Simulation summary

| compound | space group | system | method | remark | result |
|---|---|---|---|---|---|
| elemental silver | #225 | Cr_Ag-V_Ag complex, most stable configuration on the diffusion path | PBEsol | a rival form or path lies close; this method missed its lab check | relaxation volume -6.4 Å3 |
| interstitial H near the interface of SiO2 on Si0.5Ge0.5(001) strained to Si | - | amorphous SiO2 layer, 0.6 Å away from interface 1, bonded to 2 silicon atom(s) when the charge is +1 and 1 when it is -1 | HSE06 | one site in one model; a metastable level; its rebonding leaves an atom further out short of a bond; this method missed its lab check; includes rebonding | total mass-weighted displacement, +1/0 6.4 amu^½ Å |
| reaction Hf(CH3)* + H* → Hf* + CH4* on Hf/N-terminated HfN(100) | - | - | rev-vdW-DF2 | this method missed its lab check; the saddle is only one stage's, and another may be higher; a lower minimum lies just before the saddle; DFT didn't follow the whole path | E_a relative to separately adsorbed reactants 1.17 eV |
| HfZrO4 | Pc | Al on Zr's site next to F on O's site, an ordered alloy, in its lowest form at each charge | r2SCAN | one charge would lose its carrier to a band; not checked against measurements | acceptor ionization energy (−/0) 4.55 eV; pressure coefficient of the energy separation from the VBM up to the (0/-1) level 13 meV/GPa; rate of change with pressure of E_C − E_T for the (0/-1) level 0 meV/GPa |
| baddeleyite-type hafnium dioxide | - | Nb_Hf-Sr_Hf complex, charge 0, spin 1/2, about C1 symmetry, nucleus: Nb with 7 O at 1.83 to 2.27 Å, part of the defect, 3.87 Å from the atom with the most spin | DD-PBE0 on HSE06 geometries | not checked against measurements; this charge is never the stable one | ⁹³Nb quadrupolar coupling constant (C_Q) 84.5 MHz |
| alpha-Al2O3 | R-3c | Ni on Al's site, charge -1, spin 1, about C3 symmetry, nucleus: Al with 6 O at 1.82 to 1.98 Å, 3.52 Å from the atom with the most spin, mean of 3 alike | PBEsol on HSE06 geometries | - | e²qQ/h of ²⁷Al -3.34 MHz; Voronoi spin population of the atom 0.002 electrons |
| H_i in a-In-Si-O (In:Si = 14:1) | - | 152-atom cell, configuration 4, Fermi energy at the conduction band edge, ½H2 reference | HSE06 (relaxed in HSE06) | a learned potential made the glass; not checked against measurements | ΔE_f of the most stable configuration among the sites, q = +1 -1.32 eV; lowest formation energy over sites at charge -1, considering only hydride configurations at -1 1.50 eV |
| the reaction RuCp2* → Ru(Cp)* + (Cp)* on Al-terminated RuAl(100) precovered with 2.5 (Cp) per nm² | - | 1.61 nm² cell | r2SCAN+rVV10//rev-vdW-DF2 | the same calculation in rev-vdW-DF2 missed its lab check on clean surfaces' barriers; only an estimate, as no saddle converged | activation energy from the adsorbed reactant 3.07 eV; transition-state level on the energy profile, with the gas-phase reactant as zero 2.36 eV |
| p(2×2)-reconstructed Si(100) (initially bare, buckled dimers) after an uptake of 8.5 F atoms nm⁻² | - | one impact of a neutral 25 eV Ar atom, perpendicular incidence, path 0.78 Å from F lying 1.4 Å above the top and 0.24 Å from Si lying 0.1 Å below the top, slab temperature 0 K | r2SCAN molecular dynamics | one trajectory, not a mean | largest depth attained by Ar along the inward normal from the uppermost host atom (negative above it) -0.89 Å; minimum projectile–F distance along the trajectory 1.62 Å; minimum projectile–Si distance along the trajectory 2.05 Å; max. recoil KE of any Si slab atom 5.82 eV; max. recoil KE of any F slab atom 12.70 eV |
| monoclinic ZrO2 | P21/c | Pd on Zr's site, charge +2, spin 1, about C1 symmetry, nucleus: Zr with 7 O at 2.03 to 2.33 Å, 2.33 Å from the atom with the most spin | PBEsol on HSE06 geometries | a lower, rearranged state exists | Voronoi spin population of the atom -0.018 electrons |
| cubic gallium(III) antimonide | - | Fe_i | HSE06 | a lower state may be missing; a further charge may be stable; this method missed its lab check | max. stable charge state q 1 e; lowest stable charge state 0.00 e |
| the gas-phase dissociative ionization e⁻ + Al(EtCp)Me2 → AlMe2⁺ + EtCp + 2 e⁻ | - | - | CCSD(T)//ωB97X-D3(BJ) | not checked against measurements | reaction threshold energy from thermochemistry at 0 K 9.58 eV |
| hexagonal lanthanum(III) oxide | #164 | Hf_La-Y_La complex, charge 0, spin 1/2, about C1 symmetry, nucleus: Y with 5 O at 2.22 to 2.43 Å, part of the defect, 3.58 Å from the atom with the most spin | r2SCAN on HSE06 geometries | - | Voronoi spin population of the atom 0.062 electrons |
| the gas-phase ligand exchange SiBr(CH3)3 + Al(CH3)3 → Si(CH3)4 + Al(CH3)2Br | - | - | ωB97X-D3(BJ) | - | internuclear separation of the reacting Si–Br bond in the first reactant 2.24 Å; Mayer bond order (MBO) of the reactive Si–Br bond in the first reactant 1.06; atomic charge of Si in the first reactant from Hirshfeld population analysis 0.37 e; length of the aluminum–carbon bond that reacts in the second reactant 1.96 Å; Al–C Mayer bond order in the second reactant (reacting bond) 1.05; charge on the aluminum centre in the second reactant by Hirshfeld partitioning 0.59 e |
| Si-Si scission by HF2⁻(aq) (Si model cluster: Si(OH)3-SiH2SiH3) | - | 3 added explicit waters, c(etchant) = 1 mol/L, along the associative path | LC-ωPBE-D3(BJ)/SMD//B3LYP-D4 | this method missed its lab check; the change with temperature is unreliable | per-bond log10 TST rate (rate in s⁻¹) for 1 M etchant at T = 80 °C 1.4 |
| amorphous multicomponent oxide with In, Ga and Zn cations in a mole ratio of 10:1:1 | - | In atom (with a share of the trapped electrons; neighbours O at 2.04, 2.17, 2.27, 2.39 and 2.56 Å; nearest metal Ga at 2.90 Å; 1.94 Å from the defect) at an O vacancy (charge 0; the missing O was bonded to 3 In and 1 Ga; nearest metals Ga at 1.7 Å, In at 1.9 Å, In at 2.4 Å, In at 2.9 Å and In at 3.5 Å) | LAK ΔSCF on r2SCAN geometries | not checked against measurements; a learned potential made the glass | In 3d chemical shift in binding energy, referenced to the average of all In sites in the defect-free film -0.25 eV |